Q: What does RPBE-D3//r2SCAN+rVV10 give for ZnEt2 adsorbed on fluorinated rutile SnO2(110), with 4.7 terminal F and 4.7 bridging F per nm² (coverage 0.78 per nm², reacted: its Zn on 2 F and 1 O, rearranged, and in the adsorbate 2 Zn-C bonds opened and 1 Zn-H and 1 C-C bonds formed) (remark: not checked against measurements; electrons probably enter the slab's conduction band, so it's sensitive to the cell and method; depends on the slab's thickness; other products may be lower)?
A: The reactive adsorption energy from the gas (negative if exothermic) is -2.52 eV.

Task: estimate the RPBE-D3//r2SCAN+rVV10 result for pyridine adsorbed on GaN(0001), with H on three in four of the top Ga atoms (coverage 0.95 per nm², reacted: C5H7N (with H2 from the surface, on Ga)) (remark: not checked against measurements; the slab has an unscreened polarization field; other products may be lower).
Answer: reactive adsorption energy from the gas (negative if exothermic) -1.43 eV

Task: estimate the ωB97M-V//r2SCAN+rVV10 result for WF₆ on clean amorphous HfO₂ (coverage 0.84 per nm², reacted: split into WF5 (on Hf and O) and F (on Hf), 1 W-F bond opened) (remark: not checked against measurements; one small patch, and a learned potential made the glass; other products may be lower).
Answer: reactive adsorption energy from the gas (negative if exothermic) -3.44 eV

Task: estimate the ωB97M-V//r2SCAN+rVV10 result for CF2 adsorbed on GaAs(110), with one OH on each top Ga and one H on each top As (coverage 0.74 per nm², reacted: CHOF2 (with OH from the surface, on Ga)) (remark: not checked against measurements; the surface is metastable, as it has a lower form; other products may be lower).
Answer: reactive adsorption energy from the gas (negative if exothermic) -2.19 eV

Q: What does HSE06-D3//r2SCAN+rVV10 give for HBr on the clean rutile GeO₂(110) surface (coverage 0.93 per nm², reacted: split into Br (on Ge) and H (on O), 1 Br-H bond opened) (remark: not checked against measurements; depends on the slab's thickness)?
A: The reactive adsorption energy from the gas (negative if exothermic) is -1.99 eV.

Task: estimate the rev-vdW-DF2 result for trimethylgallium adsorbed on an adsorbate-free Ni(100) surface (coverage 1.04 per nm², reacted: split into GaCH3 (on Ni) and 2 × CH3 (on Ni), 2 Ga-C bonds opened) (remark: the same calculation in r2SCAN+rVV10 missed its lab check; other products may be lower).
Answer: reactive adsorption energy from the gas (negative if exothermic) -2.51 eV

Q: What does r2SCAN+rVV10 give for adsorption structure of HBr on bare, non-hydroxylated α-Al₂O₃(11̄02) (coverage 0.82 per nm², reacted: split into Br (on Al) and H (on O), 1 Br-H bond opened) (remark: not checked against measurements; other products may be lower)?
A: The reactive adsorption energy from the gas (negative if exothermic) is -2.05 eV.

Task: estimate the RPBE-D3//r2SCAN+rVV10 result for HBr on zinc-blende ZnS(110) covered by one H₂S per top-layer Zn, one third dissociated to SH + H (coverage 0.82 per nm², reacted: split into Br (on Zn) and H (on S), 1 Br-H bond opened) (remark: not checked against measurements; other products may be lower).
Answer: reactive adsorption energy from the gas (negative if exothermic) -0.62 eV

Q: What does RPBE-D3//r2SCAN+rVV10 give for OH adsorbed on AlN(10-10), with one OH on each top Al and one H on each top N (coverage 1.08 per nm², reacted: OH2 (with H from the surface, unbound)) (remark: not checked against measurements; the surface is metastable, as it has a lower form; other products may be lower)?
A: The reactive adsorption energy from the gas (negative if exothermic) is -0.95 eV.

Q: What does RPBE-D3//r2SCAN+rVV10 give for trisilylamine adsorbed on bare wurtzite ZnO(10-10) (coverage 0.75 per nm², reacted: split into Si3NH7 (on O) and 2 × H (on Zn), 2 Si-H bonds opened) (remark: not checked against measurements; other products may be lower)?
A: The reactive adsorption energy from the gas (negative if exothermic) is -3.45 eV.